Task: estimate the r2SCAN result for the (0001) surface of HfTi3C2 [P-3m1].
Answer: WF 4.6 eV

Task: estimate the r2SCAN result for C3 Ta2 V2 (2 0 1) [No. 12].
Answer: WF 3.8 eV

Task: estimate the r²SCAN+rVV10 result for Eu2 Y1 (0001) [No. 194].
Answer: WF 3.1 eV

Q: What does r2SCAN give for Ge3 Ta1 Ti4 (2-1-12) [No. 162]?
A: The WF is 4.1 eV.

Task: estimate the r²SCAN+rVV10 result for the (211) surface of MgNi2 [Fd-3m].
Answer: WF 4.2 eV

Q: What does r2SCAN give for the (130) surface of Sr3Bi2O [Cmcm]?
A: The WF is 3.7 eV.

Q: What does r2SCAN give for Mg1 S8 Sc6 (1 1 -2) [No. 2]?
A: The WF is 3.0 eV.

Task: estimate the r²SCAN+rVV10 result for the (221) surface of B2 ScPt [Pm-3m].
Answer: WF 3.5 eV

Task: estimate the r²SCAN+rVV10 result for gamma titanium aluminide (1 0 0).
Answer: WF 4.4 eV

Task: estimate the r2SCAN result for the (105) surface of LiNi2P2 [I4/mmm] (no spin).
Answer: WF 4.3 eV

Q: What does r2SCAN give for Bi2 Li1 Ni1 (0001) [No. 164] (non-spin-polarized)?
A: The WF is 2.7 eV.

Q: What does r²SCAN+rVV10 give for Sn1 Te2 Tl1 (01-11) [No. 164]?
A: The WF is 4.6 eV.